Al2NP [Pmc2_1] was studied in r²SCAN+D3(BJ), where its formation energy equals -1.02 eV per atom.

Within r²SCAN+D3(BJ), Hf3SSe5 [P3m1] is found to have a formation energy of -1.61 eV per atom.

CuNiSr2Sb2 [P-6m2] was studied in HSE06 hybrid DFT, where its formation energy equals -0.79 eV per atom.

Zn4AuPd3 [P4/mmm] was studied in r²SCAN+SOC, where its formation energy equals -0.49 eV per atom.

dicobalt boride [I4/mcm] was studied in SCAN (remark: doubtful: it includes the strain energy of another functional's geometry), where its formation energy equals -0.22 eV per atom.

Within DFT (PBEsol), YZrCu2Ga2 [P-6m2] is found to have a formation energy of -0.53 eV per atom.

Within PET-OMat-S (machine-learned potential), AuPt5 [P4/mmm] is found to have a formation energy of 0.01 eV per atom.

InCuNi2 [P4/mmm] was studied in r²SCAN-L (remark: doubtful: it includes the strain energy of another functional's geometry), where its formation energy equals -0.06 eV per atom.

AgCuMgCa3 [I4/mmm] was studied in r2SCAN meta-GGA, where its formation energy equals -0.10 eV per atom.

SnNa2H6 [Fm-3m] was studied in RPA@r²SCAN, where its formation energy equals 0.12 eV per atom.

SnF3 [Fm-3m] was studied in WC, where its formation energy equals -2.40 eV per atom.

Within DFT (PBEsol), MgPb4S5 [Immm] is found to have a formation energy of -0.71 eV per atom.

Zn4Ni2Mn [R-3m] was studied in HSE06 hybrid DFT (remark: doubtful), where its formation energy equals -0.18 eV per atom.

Ti3Ta [I4/mmm] was studied in DFT-LDA, where its formation energy equals 0.09 eV per atom.

ordered HgGe0.5Si0.5Bi2 [I-4] was studied in DFT-LDA (remark: doubtful: it includes the strain energy of another functional's geometry), where its formation energy equals 0.25 eV per atom.

Within DFT (PBEsol), Li4W3Ta3 [Amm2] is found to have a formation energy of 0.50 eV per atom.